Simulation summary

When platinum dialuminide (PtAl2) in Fm-3m (CaF2-type, under uniaxial tensile stress along [211]) is calculated with DFT-r2SCAN, the separation of the neighboring aluminum atoms pulled apart most under tensile loading to 0% strain is 2.949 Å, the separation of the neighboring aluminum atoms pulled apart most under tensile loading to 1% strain is 2.978 Å, the separation of the neighboring aluminum atoms pulled apart most under tensile loading to 2.5% strain is 3.024 Å, the separation of the neighboring aluminum atoms pulled apart most under tensile loading to 5% strain is 3.119 Å and the separation of the neighboring aluminum atoms pulled apart most under tensile loading to 6.2% strain is 3.194 Å.
When an In atom (bonded to 6 O; 3.73 Å from the defect) at interstitial H (charge -1; as H on metal; nearest metals In at 1.8 Å, In at 1.9 Å, In at 2.1 Å, Zn at 3.1 Å and In at 3.4 Å) in amorphous InZnO_x (In/Zn = 5/1) is calculated with LAK on r2SCAN geometries (remark: such values missed their lab check, which had only other elements; a learned potential made the glass; the structure isn't a minimum in HSE06; usually not the lowest form at this charge; the sign means little, as η is near 1), the ¹¹⁵In nuclear quadrupole coupling constant (C_Q) is 160 MHz.
We ran ωB97M-V//r2SCAN+rVV10 with a CCSD(T) cluster correction on the etch step (*O)3SiF + HF(g) → (*O)2SiF2 + *OH (HF breaking the Si-O back bond) on amorphous SiO2 surface with 4.1 OH nm⁻² (initial bond lengths at one Si site: Si–F 1.58 Å, Si–O 1.60, 1.61, 1.63 Å, cell area 1.45 nm²) (remark: not checked against measurements; one patch of a glass that a learned potential made; one site of one small amorphous model; the reference surface relaxed to a lower form; the surface is metastable, as it has a lower form) and found that its E_ads before reaction (negative = bound) is -0.50 eV.
When BaF2 in Fm-3m (fluorite-type structure, in shear on (001) along [110], other stresses relaxed) is calculated with RPBE (remark: not checked against measurements; in r2SCAN an instability sets in before the peak), the γ_eng at τ_peak is 24.5 %.
We ran LAK on r2SCAN geometries on GaP:Al (F-43m, N_Al = 7.7×10²⁰ cm⁻³, 3.12% of Ga sites) (periodically repeated neutral dopants, lattice constants fixed at the undoped r2SCAN values, no SOC) (remark: not checked against measurements) and found that its computed energy gap of the pure host crystal is 2.245 eV and its energy separation of filled and empty bands in the doped crystal at the calculated k-points is 2.252 eV.
We ran B2GP-PLYP-D3(BJ)//ωB97X-D3(BJ) on the gas-phase dissociative electron attachment e⁻ + ScCp2(SiH3) → ScCp(SiH3)⁻ + Cp (remark: not checked against measurements; a ground state's spin is unsure) and found that its reaction threshold energy from thermochemistry at 0 K is 4.11 eV.
When cobalt replacing aluminum at a Σ9 (221)/[1-10] symmetrical tilt grain boundary in NiAl with the CsCl structure (solute coverage of 1.35 nm⁻²) is calculated with DFT-r2SCAN (remark: not checked against measurements; a lower structure may exist), the most-stable-site segregation energy, bulk NiAl same-site reference, negative when bound is -0.21 eV.
When a single Ag adatom at a square-microfacet (A-type) step on the Pd(111) surface is calculated with transition-state theory on r2SCAN+rVV10 with PBEsol's prefactor (remark: this method missed its lab check on barriers; the slab's magnetism may be an artefact), the periphery-diffusion hopping rate per path along the foot of the step at 25 °C is 3e+07 s⁻¹, the periphery-diffusion hopping rate per path along the foot of the step at 100 °C is 3e+08 s⁻¹, the periphery-diffusion hopping rate per path along the foot of the step at 250 °C is 4.1e+09 s⁻¹ and the periphery-diffusion hopping rate per path along the foot of the step at 400 °C is 1.8e+10 s⁻¹.